Simulation summary

PBE predicts that the (11-20) facet of CuPt-type In$_{0.5}$Al$_{0.5}$P (slab thickness = 6.0 Å) has a theoretical band gap of 0.6 eV. In the lab, In0.5Al0.5P (alloy, F-43m) shows a smallest direct gap of 2.61 eV (film, 6e+17 carriers per cm³, p-type cladding layer in laser structure, photoreflectance).

PBE gives the neutral Al vacancy (site 1 of 2) in ordered Ga$_{0.5}$Al$_{0.5}$As in #160 (32-atom supercell) a mean outward shift of the defect site's first shell of neighbours of -0.111 Å and a largest shift of a host atom of 0.263 Å.

PBEsol predicts that a (0001) thin film of Ni$_2$In$_3$ (~11 Å thick, outermost In replaced by Al) has a mean distance to the nearest neighbour of 2.511 Å, a height between the outermost atoms of 8.403 Å and a distance from a replaced site to the nearest atom of the rest of the film of 2.380 Å.

r2SCAN predicts that Hf5TiN6 in P4/mmm has an energy of formation of -2.0 eV/atom.

PBEsol predicts that Hf$_3$Fe$_3$Pb$_2$Ge in #174 has a largest spin moment on one atom of 1.732 μB.

MACE-MPA-0 (machine-learned potential) gives ordered InAs$_{0.75}$P$_{0.25}$ in #215 a volume of 29 Å³/atom.

PBE0@PBE predicts that the (010) surface of Zn4S3Se in Cm (9.6 Å film) has a theoretical smallest direct gap of 4.331 eV.

PW91 predicts that a (001) thin film of CuAuSn (~13 Å thick, outermost Sn replaced by In) has a work function of 4.3 eV.

HSE06 gives NbV$_3$Se$_8$ in #12 a net moment of 0.3 μB/atom.

r2SCAN+rVV10 gives a two-dimensional (2D) nanosheet of Bi$_4$Sb$_2$STe$_8$ in #12 (1-layer) an ionization energy of 5.4 eV.

PBE+D3(BJ) predicts that substitutional Bi on the Pt site in PtSSe in #164 (1/8 substitution) has a density of states within about 0.4 eV of the Fermi level of 0.260 states/eV per atom.

PBEsol gives TlGaAl2 in P2/m a density of states within about 0.4 eV of the Fermi level of 0.436 states/eV per atom.

PBE gives a two-dimensional (2D) nanosheet of ordered WSe$_{1.5}$Te$_{0.5}$ in #12 (1-layer) (remark: doubtful) an electron affinity of 3.3 eV.

PBEsol predicts that the neutral O vacancy (next to 4 Ga) in ScInGa$_2$O$_6$ in #156 (30-atom supercell) has a mean outward shift of the defect site's first shell of neighbours of 0.011 Å and a largest shift of a host atom of 0.354 Å.

PBE predicts that the (100) facet of InGaAlAs$_3$ in #44 (slab thickness = 6.2 Å) has an electron affinity of 4.7 eV.

LDA gives the (110) facet of IrNi$_2$Cu in #47 (slab thickness = 6.4 Å) (remark: doubtful: it includes the strain energy of another functional's geometry) a surface energy of 2.8 J/m2.